Simulation summary

compound	case	theory	remark	result
a-SiO₂ with 4.1 F/nm²	reaction Mo(CO)6 → Mo(CO)5* + CO, supercell area 1.45 nm², p_gas = 10 Pa	transition-state theory on optB88-vdW//r2SCAN+rVV10	r2SCAN+rVV10 missed its lab check on sticking probabilities; one patch of a glass that a learned potential made; the saddle may be that of another motion; the slab has a lower form	lg(r_net / s⁻¹) per site, competing pathways excluded, T = 150 °C -8.7; lg(r_net / s⁻¹) per site, competing pathways excluded, T = 250 °C -6.8; lg(r_net / s⁻¹) per site, competing pathways excluded, T = 350 °C -5.5; lg(r_net / s⁻¹) per site, competing pathways excluded, T = 450 °C -4.6
β-Si3N4(0001) with 6.0 OH and 6.0 NH per nm²	reaction O-[C4H12NSi]* + Hf(NMe2)4 → O-Hf(NMe2)3* + [C4H12NSi]NMe2 (Hf(NMe2)4 = tetrakis(dimethylamido)hafnium) at a full inhibitor layer of bis(dimethylamino)dimethylsilane (bound by SiMe2(NMe2)2 + H* → SiC4H12N* + C2H7N; 2.0 per nm²), less one molecule per cell,, 1.50 nm² cell, gas at 10 Pa	transition-state theory on ωB97M-V//r2SCAN+rVV10	not checked against measurements; a structure isn't fully relaxed; an upper limit; from a constrained structure, not a true saddle; the final products' energy is unknown; the slab has a lower form; the true top may be higher; with estimated vibrations	lg(r_net / s⁻¹) per site, competing pathways excluded, T = 150 °C -12.9; lg(r_net / s⁻¹) per site, competing pathways excluded, T = 250 °C -11.3; lg(r_net / s⁻¹) per site, competing pathways excluded, T = 350 °C -10.1
amorphous TiO₂ surface bearing 4.1 OH groups per nm²	reaction SiMe3(NMe2) → SiC5H15N(H)* (in which the surface's O-H bond parts, with what it took from the surface in brackets; SiMe3(NMe2) = (dimethylamino)trimethylsilane), supercell area 1.46 nm², p_gas = 10 Pa	transition-state theory on ωB97M-V//r2SCAN+rVV10	r2SCAN+rVV10 missed its lab check on sticking probabilities; no saddle was found; one patch of a glass that a learned potential made; the product can fall back, so it assumes a further step that takes 1 s	lg(r_net / s⁻¹) per site, competing pathways excluded, T = 150 °C 3.1; lg(r_net / s⁻¹) per site, competing pathways excluded, T = 250 °C -0.3; lg(r_net / s⁻¹) per site, competing pathways excluded, T = 350 °C -2.6; lg(r_net / s⁻¹) per site, competing pathways excluded, T = 450 °C -4.3
clean TiN(100) surface	reaction Hf(NEtMe)4 → C12H31HfN4* + H* (by C-H scission, with the H going to the surface's N; Hf(NEtMe)4 = tetrakis(ethylmethylamido)hafnium), supercell area 1.16 nm², p_gas = 10 Pa	transition-state theory on r2SCAN+rVV10	this method missed its lab check on sticking probabilities; crowded by its periodic images; the product can fall back, so it assumes a further step that takes 1 s; with estimated vibrations	lg(r_net / s⁻¹) per site, competing pathways excluded, T = 150 °C -12.7; lg(r_net / s⁻¹) per site, competing pathways excluded, T = 250 °C -10.5; lg(r_net / s⁻¹) per site, competing pathways excluded, T = 350 °C -8.9; lg(r_net / s⁻¹) per site, competing pathways excluded, T = 450 °C -9.1
clean ruthenium (0001) surface	reaction MoO2Cl2 → MoO2Cl* + Cl* at a full inhibitor layer of butylphosphonic acid (bound by BuPO3H2 → PC4H10O3* + ½ H2; 5.7 per nm²), less one molecule per cell,, supercell area 1.57 nm², p_gas = 10 Pa	transition-state theory on optB88-vdW//r2SCAN+rVV10	not checked against measurements; from a constrained structure, not a true saddle; the product can fall back, so it assumes a further step that takes 1 s; the reference layer relaxed to a lower form; with estimated vibrations	lg(r_net / s⁻¹) per site, competing pathways excluded, T = 250 °C -2.8; lg(r_net / s⁻¹) per site, competing pathways excluded, T = 400 °C -2.2; lg(r_net / s⁻¹) per site, competing pathways excluded, T = 550 °C -3.0
amorphous HfO₂ surface bearing 6.7 OH groups per nm²	reaction OH* + BuNH2 → C4H10N* + H2O (BuNH2 = butylamine), supercell area 1.19 nm², p_gas = 10 Pa	transition-state theory on rev-vdW-DF2//r2SCAN+rVV10	this method missed its lab check on sticking probabilities; one patch of a glass that a learned potential made	lg(r_net / s⁻¹) per site, competing pathways excluded, T = 150 °C -3.7; lg(r_net / s⁻¹) per site, competing pathways excluded, T = 250 °C -2.0; lg(r_net / s⁻¹) per site, competing pathways excluded, T = 350 °C -1.3; lg(r_net / s⁻¹) per site, competing pathways excluded, T = 450 °C -0.8
clean platinum (111) surface	reaction Ru(tmm)(CO)3 → Ru(tmm)(CO)2* + CO* (Ru(tmm)(CO)3 = tricarbonyl(trimethylenemethane)ruthenium) at a full inhibitor layer of trimethoxy(propyl)silane (bound by Si(nPr)(OMe)3 → SiC6H15O3* + ½ H2; 1.8 per nm²), supercell area 1.67 nm², p_gas = 10 Pa	transition-state theory on r2SCAN+rVV10	not checked against measurements; from a constrained structure, not a true saddle; the inhibitors move aside, over an unknown barrier; the product can fall back, so it assumes a further step that takes 1 s; the top may be a constrained point on the way into the layer; with estimated vibrations	lg(r_net / s⁻¹) per site, competing pathways excluded, T = 150 °C -2.4; lg(r_net / s⁻¹) per site, competing pathways excluded, T = 250 °C -4.5; lg(r_net / s⁻¹) per site, competing pathways excluded, T = 350 °C -5.9
clean tungsten (110) surface	reaction HfCp(NMe2)3 → Hf(C5H5)(NMe2)2* + NMe2* (HfCp(NMe2)3 = (cyclopentadienyl)tris(dimethylamido)hafnium) at a full inhibitor layer of thiophene (bound by thiophene → C4H4S*; 2.7 per nm²), supercell area 1.48 nm², p_gas = 10 Pa	transition-state theory on r2SCAN+rVV10	not checked against measurements; other bonds change too; the product can fall back, so it assumes a further step that takes 1 s; with estimated vibrations	lg(r_net / s⁻¹) per site, competing pathways excluded, T = 150 °C -8.5; lg(r_net / s⁻¹) per site, competing pathways excluded, T = 250 °C -10.0; lg(r_net / s⁻¹) per site, competing pathways excluded, T = 350 °C -11.6
bare Cu(111)	reaction Hf(NMe2)4 → C8H23HfN4* + H* (by C-H scission; Hf(NMe2)4 = tetrakis(dimethylamido)hafnium) at a full inhibitor layer of benzenethiol (bound by PhSH → C6H5S* + ½ H2; 5.4 per nm²), less one molecule per cell,, 1.48 nm² cell, gas at 10 Pa	transition-state theory on rev-vdW-DF2//r2SCAN+rVV10	not checked against measurements; a higher saddle may lie on the way; a product has no bond to the surface, and might desorb; a surface atom is drawn up, over an unknown barrier; an unconfirmed saddle; assumes that the H is carried off; the inhibitors move aside, over an unknown barrier; with estimated vibrations	lg(r_net / s⁻¹) per site, competing pathways excluded, T = 150 °C -34.4; lg(r_net / s⁻¹) per site, competing pathways excluded, T = 250 °C -28.9; lg(r_net / s⁻¹) per site, competing pathways excluded, T = 350 °C -25.1
amorphous Ta2O5 with 4.7 OH per nm²	reaction O-H* + HfCpCl3 → O-Hf(C5H5)Cl2* + HCl (HfCpCl3 = trichloro(cyclopentadienyl)hafnium), 1.27 nm² cell, gas at 10 Pa	transition-state theory on ωB97M-V//r2SCAN+rVV10	r2SCAN+rVV10 missed its lab check on sticking probabilities; includes a surface proton's move; one patch of a glass that a learned potential made; other bonds change too; the slab has a lower form; with estimated vibrations	lg(r_net / s⁻¹) per site, competing pathways excluded, T = 150 °C 1.9; lg(r_net / s⁻¹) per site, competing pathways excluded, T = 250 °C 3.7; lg(r_net / s⁻¹) per site, competing pathways excluded, T = 350 °C 4.0; lg(r_net / s⁻¹) per site, competing pathways excluded, T = 450 °C 4.0
Si(100)-(2×1):Cl with one Cl per dimer atom	reaction Cl* + AsH3 → AsH2* + HCl, supercell area 1.18 nm², p_gas = 10 Pa	transition-state theory on HSE06-D3(BJ)//r2SCAN+rVV10	r2SCAN+rVV10 missed its lab check on sticking probabilities	lg(r_net / s⁻¹) per site, competing pathways excluded, T = 150 °C -9.0; lg(r_net / s⁻¹) per site, competing pathways excluded, T = 250 °C -7.1; lg(r_net / s⁻¹) per site, competing pathways excluded, T = 350 °C -5.8; lg(r_net / s⁻¹) per site, competing pathways excluded, T = 450 °C -4.8
a-Al₂O₃ surface terminated by OH (7.2 nm⁻²), with Ru(dmbd)(CO)₂ chemisorbed through loss of CO from Ru(dmbd)(CO)₃	reaction Ru(dmbd)(CO)2* + H2 → Ru(dmbd)(CO)(H2)* + CO (with the co-reactant's H-H bond parted), supercell area 1.11 nm², p_gas = 10 Pa	transition-state theory on HSE06-D3(BJ)//r2SCAN+rVV10	not checked against measurements; one patch of a glass that a learned potential made; the slab has a lower form; with estimated vibrations	lg(r_net / s⁻¹) per site, competing pathways excluded, T = 150 °C -17.1; lg(r_net / s⁻¹) per site, competing pathways excluded, T = 250 °C -13.3; lg(r_net / s⁻¹) per site, competing pathways excluded, T = 350 °C -10.8; lg(r_net / s⁻¹) per site, competing pathways excluded, T = 450 °C -8.9
clean molybdenum (110) surface	reaction [C5H4N]* + Ru(EtCp)2 → EtCp* + [C5H4N]Ru(EtCp)* (Ru(EtCp)2 = bis(ethylcyclopentadienyl)ruthenium) at a full inhibitor layer of pyridine (bound by pyridine → C5H4N* + ½ H2; 4.6 per nm²), supercell area 1.54 nm², p_gas = 10 Pa	transition-state theory on r2SCAN+rVV10	not checked against measurements; from a constrained structure, not a true saddle; the final products' energy is unknown; with estimated vibrations	lg(r_net / s⁻¹) per site, competing pathways excluded, T = 150 °C -64.9; lg(r_net / s⁻¹) per site, competing pathways excluded, T = 250 °C -52.8; lg(r_net / s⁻¹) per site, competing pathways excluded, T = 350 °C -44.6
hydroxylated m-ZrO₂(1̄11) surface (4.5 bridging OH/nm²)	reaction C4H12NOSi* + H2O → C4H13NOSi + OH* at a full inhibitor layer of bis(dimethylamino)dimethylsilane (bound by SiMe2(NMe2)2 + H* → SiC4H12N* + C2H7N; 2.3 per nm²), supercell area 1.33 nm², p_gas = 10 Pa	transition-state theory on r2SCAN+rVV10	this method missed its lab check on layers' densities and losses; a higher saddle may lie on the way	lg(r_net / s⁻¹) per site, competing pathways excluded, T = 150 °C -5.2; lg(r_net / s⁻¹) per site, competing pathways excluded, T = 250 °C -3.9; lg(r_net / s⁻¹) per site, competing pathways excluded, T = 350 °C -3.2; lg(r_net / s⁻¹) per site, competing pathways excluded, T = 450 °C -2.6